Computed values

rev-vdW-DF2 run on reaction CH3OH* + Br* → CH3O* + HBr* on the Mo(321) surface finished: O-H distance in the transition state (breaking bond) = 1.77 Å, H-Br distance in the transition state (forming bond) = 1.53 Å, magnitude of the transition state's imaginary frequency (rigid slab) = 81 cm-1, net Bader charge on the adsorbate in the transition state = -0.64 e, zero-point correction to the forward barrier = -0.15 eV
rev-vdW-DF2 run on OH_ads → H_ads + O_ads on O-precovered Ru(0001), with 11.8 × 10^14 O atoms/cm² already on the surface, supercell area of 1.02 nm² (remark: the layer rearranges into a higher form than its reference, and a lower one may exist) finished: O-H distance in the transition state (breaking bond) = 1.43 Å, magnitude of the transition state's imaginary frequency (rigid slab) = 1232 cm-1, net Bader charge on the adsorbate in the transition state = -0.57 e, zero-point correction to the forward barrier = -0.18 eV
rev-vdW-DF2 run on OH_ads → H_ads + O_ads on O-precovered Rh(111), with 11.9 × 10^14 O atoms/cm² already on the surface, supercell area of 1.01 nm² finished: O-H distance in the transition state (breaking bond) = 1.44 Å, magnitude of the transition state's imaginary frequency (rigid slab) = 1172 cm-1, net Bader charge on the adsorbate in the transition state = -0.50 e, zero-point correction to the forward barrier = -0.18 eV
rev-vdW-DF2 run on the reaction CH3OH* + Cl* → CH3O* + HCl* on W(110) finished: O-H distance in the transition state (breaking bond) = 3.94 Å, H-Cl distance in the transition state (forming bond) = 1.31 Å, magnitude of the transition state's imaginary frequency (rigid slab) = 116 cm-1, net Bader charge on the adsorbate in the transition state = -0.51 e, zero-point correction to the forward barrier = -0.15 eV